DFT results

Compound; Symmetry; Functional; Remark; B/G ratio; Compressional wave velocity [km/s]; Sound velocity v_T (shear mode) [km/s]; Mean sound speed [km/s]; Debye temperature (Θ_D) [K]; Theoretical minimum κ_L [W/m-K]
La8CoSn2; C2/m, No. 12; DFT (r2SCAN); metallic, and in good metals electrons carry most of the heat; 2.44; 3.11; 1.60; 1.79; 170; 0.36